{"formula": "SiClN(C(CH3)(NCH3))(CH3) on the CoSi(100) surface terminated by both Co and Si", "xc": "r2SCAN+rVV10//rev-vdW-DF2", "remark": "the same calculation in rev-vdW-DF2 missed its lab check; the slab's lower magnetic state isn't used", "formation energy (against CH4(g), NH3(g), SiH4(g), HCl(g) and H2(g)) [eV]": 1.54}
{"formula": "interstitial O in amorphous In-Ga-Zn oxide (In:Ga:Zn = 2:1:1)", "case": "at a site where it rests at charge 0 as a peroxide ion, with O bonded to Zn at 2.06 Å, In at 2.18 Å, In at 2.40 Å, and O bonded to In at 2.16 Å, In at 2.19 Å, Zn at 2.28 Å, Fermi level at the conduction band minimum, against ½O2", "xc": "HISS", "remark": "a learned potential made the glass; not checked against measurements, and a related check on crystals missed; a single hole may be bound too weakly; one site in one model", "formation energy (charge -1) [eV]": 0.03}
{"formula": "SiBr adsorbed on silicon-terminated C54-TiSi2(111) after deposition of 17.6 at./nm² of silicon", "case": "slab area 1.36 × 10⁻¹⁴ cm² per cell", "xc": "rev-vdW-DF2", "remark": "this method missed its lab check on clean surfaces; the surface itself rearranges; the layer rearranges into a lower form than its reference; the layer has a lower arrangement that the search missed; the search may have missed a lower arrangement of the layer", "formation energy (against SiH4(g), HBr(g) and H2(g)) [eV]": -1.87, "change in adsorption energy from the clean surface (positive if weaker) [eV]": -0.78}
{"formula": "Ti(CH3)Cl2/Al3Ti(110) (Al-terminated)", "xc": "optB88-vdW//rev-vdW-DF2", "remark": "the same calculation in rev-vdW-DF2 missed its lab check", "formation energy (against Ti(s), CH4(g), HCl(g) and H2(g)) [eV]": -3.53}
{"formula": "amorphous Ga2O3 with one O atom replaced by F", "case": "in place of an O atom that had three Ga neighbors at 1.82, 1.87 and 2.16 Å, Fermi level at the bottom of the conduction band, with 1/2 F2 and 1/2 O2 as references", "xc": "DD-PBE0", "remark": "a learned potential made the glass; not checked against measurements; one site in one model", "formation energy (charge +1) [eV]": 0.46, "formation energy (charge -1) [eV]": -0.50}
{"formula": "CH2CC on Ru(10-15)", "xc": "RPBE//rev-vdW-DF2", "remark": "the same calculation in rev-vdW-DF2 missed its lab check", "formation energy (against CH4(g) and H2(g)) [eV]": 3.19}
{"formula": "BF adsorbed on Rh(111)", "xc": "optB88-vdW//rev-vdW-DF2", "remark": "the same calculation in rev-vdW-DF2 missed its lab check", "formation energy (against BH3(g), HF(g) and H2(g)) [eV]": -3.12}
{"formula": "cobalt–CH3NC(CH2)NCH3 fragment on the Si-terminated CoSi2(111) surface", "xc": "rev-vdW-DF2", "remark": "this method missed its lab check", "formation energy (against Co(s), CH4(g), NH3(g) and H2(g)) [eV]": 3.65}
{"formula": "N on O's site in amorphous Ga-Zn oxide (Ga:Zn = 2:1)", "case": "at an O site originally bonded to Ga at 1.83 Å, Ga at 1.94 Å, Zn at 2.09 Å, Fermi level at the conduction band minimum, against ½N2 and ½O2", "xc": "HISS", "remark": "a learned potential made the glass; not checked against measurements, and a related check on crystals missed; one site in one model", "formation energy (charge -1) [eV]": 3.34}
{"formula": "Hf(HBr)(NH2)Br adsorbed on Hf/N-terminated HfN(100)", "xc": "RPBE//rev-vdW-DF2", "remark": "the same calculation in rev-vdW-DF2 missed its lab check; the program warned about an electronic state", "formation energy (against Hf(s), HBr(g), NH3(g) and H2(g)) [eV]": -2.50}
{"formula": "CH2NCH2/TiN(100) with mixed N/Ti termination", "xc": "optB88-vdW//rev-vdW-DF2", "remark": "the same calculation in rev-vdW-DF2 missed its lab check", "formation energy (against CH4(g), NH3(g) and H2(g)) [eV]": 2.47}
{"formula": "OSiO/Al3Sc(111) with mixed Al/Sc termination", "xc": "r2SCAN+rVV10//rev-vdW-DF2", "remark": "the same calculation in rev-vdW-DF2 missed its lab check", "formation energy (against H2O(g), SiH4(g) and H2(g)) [eV]": -3.25}
{"formula": "MoO2(C2H5)F on Mo(110)", "xc": "RPBE//rev-vdW-DF2", "remark": "the same calculation in rev-vdW-DF2 missed its lab check; some starts fell apart, so it may be short-lived", "formation energy (against Mo(s), CH4(g), HF(g), H2O(g) and H2(g)) [eV]": -0.67}
{"formula": "CH3CHC adsorbed on Al/Co-terminated CoAl(110)", "xc": "optB88-vdW//rev-vdW-DF2", "remark": "the same calculation in rev-vdW-DF2 missed its lab check", "formation energy (against CH4(g) and H2(g)) [eV]": 2.26}
{"formula": "water interstitial (H2O or 2 OH) in amorphous In-Ga-Zn oxide of atomic ratio In:Ga:Zn = 1:1:4", "case": "at a site beside a void where it rests at charge 0 as two hydroxyls, with O bonded to Ga at 1.88 Å, Zn at 2.04 Å, Zn at 2.30 Å, and O bonded to Zn at 1.93 Å, Zn at 1.99 Å, Fermi level at the conduction band minimum, against water vapour", "xc": "HSE06 (relaxed in HSE06)", "remark": "a learned potential made the glass; not checked against measurements, and a related check on crystals missed; without dispersion; one site in one model", "formation energy (charge 0) [eV]": -0.82}
{"formula": "one Cl atom replacing one O atom in amorphous In-Zn oxide (In:Zn atomic ratio 1:1)", "case": "fourfold oxygen site, In–O bonds of 2.10, 2.14, 2.17 and 2.18 Å before substitution, εF at the CBM, ½Cl2 and ½O2 as references", "xc": "DFT-HSE06", "remark": "a learned potential made the glass; not checked against measurements; one site in one model; includes a lasting rearrangement of the glass", "formation energy (charge -1) [eV]": 4.32}
{"formula": "interstitial Cl in amorphous In-Zn oxide (In:Zn = 2:1)", "case": "at a site where it rests at charge -1 as a chloride ion, with Cl bonded to Zn at 2.43 Å, In at 2.55 Å, Fermi level at the conduction band minimum, against ½Cl2", "xc": "HISS", "remark": "a learned potential made the glass; not checked against measurements; one site in one model", "formation energy (charge -1) [eV]": -0.90}
{"formula": "SiBr(CH3)2 on W(110)", "xc": "optB88-vdW//rev-vdW-DF2", "remark": "the same calculation in rev-vdW-DF2 missed its lab check; some starts fell apart, so it may be short-lived", "formation energy (against CH4(g), SiH4(g), HBr(g) and H2(g)) [eV]": 0.00}
{"formula": "Cl interstitial in an amorphous In-Ga mixed oxide (In:Ga = 1:5 by moles of metal)", "case": "EF = E_CBM, with respect to ½Cl2, site geometry at charge -1: chloride ion, d(Cl–Ga) = 2.51 Å, d(Cl–In) = 2.64 Å", "xc": "DD-PBE0", "remark": "a learned potential made the glass; not checked against measurements; one site in one model", "formation energy (charge -1) [eV]": -1.15}
{"formula": "F interstitial in 3:2:1 (In:Ga:Zn) amorphous In-Ga-Zn oxide", "case": "site occupied as fluoride at defect charge -1, F sitting 2.00 and 2.40 Å from two Zn cations and 2.26 Å from one In, electron chemical potential at the CBM, ½F2 reference state", "xc": "HISS", "remark": "a learned potential made the glass; not checked against measurements; one site in one model", "formation energy (charge -1) [eV]": -4.07}
{"formula": "CH3N(CH2)CH3/RuAl(100) (Al-terminated)", "xc": "optB88-vdW//rev-vdW-DF2", "remark": "the same calculation in rev-vdW-DF2 missed its lab check", "formation energy (against CH4(g), NH3(g) and H2(g)) [eV]": 1.66}
{"formula": "an interstitial O2 molecule in amorphous In-Ga-Zn oxide (In:Ga:Zn = 1:1:2)", "case": "at a site beside a void where it rests at charge 0 as a triplet O2 molecule, with O bonded to no metal, and O bonded to no metal, Fermi level at the conduction band minimum, against O2 gas", "xc": "HSE06 (relaxed in HSE06)", "remark": "a learned potential made the glass; not checked against measurements, and a related check on crystals missed; without dispersion; one site in one model; includes a lasting rearrangement of the glass", "formation energy (charge -1) [eV]": -0.08, "formation energy (charge -2) [eV]": -1.20}
{"formula": "SiN adsorbed on Si-terminated MnP-type RhSi(011) (axes b < a < c)", "xc": "RPBE//rev-vdW-DF2", "remark": "the same calculation in rev-vdW-DF2 missed its lab check", "formation energy (against NH3(g), SiH4(g) and H2(g)) [eV]": 0.80}
{"formula": "interstitial H near the interface of nitrided SiO2 on 4H-SiC(11-20)", "case": "1.5 Å into the amorphous SiO2 from interface 2, bonded to 1 N at charge +1, bonded to 1 Si at charge -1, Fermi level at the VBM of 4H-SiC, against H2 molecules", "xc": "HISS", "remark": "one site in one model; its depth differs with its charge; not checked against measurements", "formation energy (charge +1) [eV]": -1.76}